- V₄Mo₃Tc (space group R-3m), (11-23) surface: r2SCAN meta-GGA surface energy 3.29 J/m2